Simulation summary

compound & case & method & remark & initial-state Ga 1s binding-energy shift (relative to its element's mean in the defect-free film) [eV] & initial-state Ga 1s binding-energy shift (relative to the same atom without the defect) [eV] \\
\hline
amorphous InGaZnO4 (cooled at 3 K/ps) & Ga atom (bonded to 5 O; 3.31 Å from the defect) at an O vacancy holding one H (charge +1; as H on metal; the missing O was bonded to 1 In, 1 Ga and 2 Zn; nearest metals Zn at 1.8 Å, In at 2.2 Å, Zn at 2.3 Å, Zn at 3.0 Å and Ga at 3.1 Å) & r2SCAN & not checked against measurements; a learned potential made the glass; without the cell's charged background, about 0.2 eV higher per unit of positive charge; with the core hole its sign may differ & 0.02 & -0.05 \\
am-Ga$_2$O$_3$ & Ga atom (bonded to 5 O; to 4 O without the defect; 2.51 Å from the defect) at interstitial H (charge -1; as a hydroxyl; nearest metals Ga at 2.5 Å, Ga at 2.5 Å, Ga at 2.6 Å, Ga at 2.7 Å and Ga at 2.7 Å) & r2SCAN & not checked against measurements; a learned potential made the glass; metals trap two of the electrons, and in HSE06 such forms are almost never as stable as charge +1; includes a lasting rearrangement of the glass; without the cell's charged background, about 0.2 eV higher per unit of positive charge; with the core hole its sign may differ & 0.58 & 0.00 \\
amorphous 4:2:3 indium-gallium-zinc oxide & Ga atom (bonded to 4 O; to 5 O without the defect; 2.19 Å from the defect) at an O vacancy holding two H (charge +2; as one H on metal and a hydroxyl; the missing O was bonded to 2 In and 2 Ga; nearest metals Ga at 1.8 Å, Ga at 2.2 Å, In at 2.4 Å, In at 2.5 Å and Zn at 3.5 Å) & r2SCAN & not checked against measurements; a learned potential made the glass; without the cell's charged background, about 0.2 eV higher per unit of positive charge; with the core hole its sign may differ & 0.68 & 0.41 \\
amorphous 2:2:1 indium-gallium-zinc oxide & Ga atom (neighbours O at 1.86, 1.88, 1.89, 2.02 and 2.08 Å; nearest metal Ga at 3.03 Å; 2.83 Å from the defect) at interstitial H (charge +1; as a hydroxyl; nearest metals Ga at 2.5 Å, In at 2.7 Å, Ga at 2.8 Å, Zn at 2.8 Å and In at 2.9 Å) & r2SCAN & not checked against measurements; a learned potential made the glass; without the cell's charged background, about 0.2 eV higher per unit of positive charge; with the core hole its sign may differ & 0.60 & 0.44 \\
amorphous 1:2:1 indium-gallium-zinc oxide & Ga atom (bonded to 4 O; 3.76 Å from the defect) at interstitial H (charge -1; as a hydroxyl; nearest metals In at 2.5 Å, In at 2.6 Å, In at 2.6 Å, Ga at 2.9 Å and In at 3.0 Å) & r2SCAN & not checked against measurements; a learned potential made the glass; it may ionize in a larger cell; metals trap two of the electrons, and in HSE06 such forms are almost never as stable as charge +1; includes a lasting rearrangement of the glass; without the cell's charged background, about 0.2 eV higher per unit of positive charge; with the core hole its sign may differ & -0.29 & -0.06 \\
amorphous 1:3:2 indium-gallium-zinc oxide & Ga atom (bonded to 4 O; 3.02 Å from the defect) at interstitial H (charge -1; as H on metal; nearest metals Ga at 1.5 Å, Zn at 2.6 Å, Ga at 3.0 Å, Ga at 3.0 Å and Ga at 3.1 Å) & r2SCAN & not checked against measurements; a learned potential made the glass; usually not the lowest form at this charge; without the cell's charged background, about 0.2 eV higher per unit of positive charge; with the core hole its sign may differ & -0.41 & -0.16 \\
amorphous 2:3:1 indium-gallium-zinc oxide & Ga atom (bonded to 4 O; 3.73 Å from the defect) at interstitial H (charge +1; as a hydroxyl; nearest metals Ga at 2.4 Å, In at 2.6 Å, In at 2.9 Å, Zn at 3.0 Å and Ga at 3.1 Å) & r2SCAN & not checked against measurements; a learned potential made the glass; includes a lasting rearrangement of the glass; without the cell's charged background, about 0.2 eV higher per unit of positive charge; with the core hole its sign may differ & 0.01 & 0.04 \\
amorphous oxide of In and Ga in the atomic ratio 1:1 & Ga atom (bonded to 4 O and 1 H; to 5 O without the defect; 1.91 Å from the defect) at an O vacancy holding two H (charge 0; as two H on metals; the missing O was bonded to 1 In and 2 Ga; nearest metals Ga at 1.9 Å, Ga at 2.0 Å, In at 2.2 Å, In at 3.2 Å and Ga at 3.2 Å) & r2SCAN & not checked against measurements; a learned potential made the glass; with the core hole its sign may differ & 0.65 & 0.34 \\